At the HSE06 on r2SCAN geometries level, an O atom (bonded to 2 Ga and 1 Zn; 2.85 Å from the defect) at an O vacancy holding one H (charge +1; as H on metal; the missing O was bonded to 1 In, 2 Ga and 1 Zn; nearest metals Ga at 1.7 Å, In at 2.5 Å, Ga at 2.6 Å, Zn at 2.7 Å and Ga at 3.4 Å) in low-density a-InGaZnO$_{4}$ (ρ = 5.53 g/cm³) (remark: such values missed their lab check; a learned potential made the glass) shows a quadrupole coupling C_Q of ¹⁷O of 5.41 MHz.
According to r2SCAN, an O atom (bonded to 1 In, 1 Ga and 2 Zn; 2.84 Å from the defect) at interstitial H (charge -1; as a hydroxyl; nearest metals Ga at 2.4 Å, Zn at 2.6 Å, In at 3.0 Å, Ga at 3.1 Å and Zn at 3.3 Å) in a-InGaZnO (In:Ga:Zn = 1:3:2) (remark: such values missed their lab check; a learned potential made the glass; metals trap two of the electrons, and in HSE06 such forms are almost never as stable as charge +1; includes a lasting rearrangement of the glass) has a quadrupole coupling C_Q of ¹⁷O of 1.88 MHz and a field-gradient asymmetry η of 0.75.
According to LAK on r2SCAN geometries, an O atom (bonded to 3 In and 1 Ga at 1.93 to 2.41 Å) in a-InGaZnO (In:Ga:Zn = 2:3:1) (defect-free, melt-quenched sample 2) (remark: such values missed their lab check; a learned potential made the glass) has a quadrupole coupling C_Q of ¹⁷O of 1.31 MHz.
According to HSE06 on r2SCAN geometries, an O atom (bonded to 3 Ga; 2.70 Å from the defect) at an O vacancy holding one H (charge +1; as H on metal; the missing O was bonded to 3 Ga; nearest metals Ga at 1.8 Å, Ga at 1.8 Å, Ga at 2.2 Å, Ga at 3.5 Å and Ga at 3.9 Å) in amorphous In-Ga oxide (In:Ga = 1:5) (remark: such values missed their lab check; a learned potential made the glass) has a quadrupole coupling C_Q of ¹⁷O of 5.32 MHz.
At the LAK on r2SCAN geometries level, an O atom (bonded to 2 In and 2 Zn; 2.83 Å from the defect) at an O vacancy holding one H (charge +1; as H on metal; the missing O was bonded to 1 In and 3 Zn; nearest metals Zn at 1.9 Å, Zn at 1.9 Å, Zn at 1.9 Å, In at 2.4 Å and Zn at 3.4 Å) in amorphous In-Ga-Zn oxide (In:Ga:Zn = 1:1:4) (remark: such values missed their lab check; a learned potential made the glass) shows a quadrupole coupling C_Q of ¹⁷O of -3.35 MHz.
At the r2SCAN level, an O atom (bonded to 3 In and 1 Zn; to 2 In and 1 Zn without the defect; 2.76 Å from the defect) at an O vacancy (charge 0; the missing O was bonded to 2 In and 2 Zn; nearest metals In at 1.3 Å, In at 1.8 Å, Zn at 2.3 Å, Zn at 2.7 Å and Ga at 3.5 Å) in a-InGaZnO (In:Ga:Zn = 2:1:1) (remark: such values missed their lab check; a learned potential made the glass; includes a lasting rearrangement of the glass) shows a quadrupole coupling C_Q of ¹⁷O of -1.58 MHz and a field-gradient asymmetry η of 0.80.
According to r2SCAN with semicore states, an O atom (bonded to 3 Ga at 1.88 to 1.93 Å) in Ga$_{2}$O$_{3}$ with an amorphous structure (defect-free, melt-quenched sample 3) (remark: such values missed their lab check; a learned potential made the glass) has a quadrupole coupling C_Q of ¹⁷O of 5.35 MHz.
At the HSE06 on r2SCAN geometries level, an O atom (bonded to 2 In, 1 Ga and 1 Zn; 3.94 Å from the defect) at an O vacancy holding one H (charge -1; as H on metal; the missing O was bonded to 1 In and 3 Zn; nearest metals Zn at 1.6 Å, Zn at 1.8 Å, In at 2.0 Å, Zn at 2.2 Å and Zn at 3.1 Å) in a-InGaZnO (In:Ga:Zn = 5:1:6) (remark: such values missed their lab check; a learned potential made the glass; it may ionize in a larger cell; metals trap two of the electrons, and in HSE06 such forms are almost never as stable as charge +1) shows a quadrupole coupling C_Q of ¹⁷O of 3.39 MHz.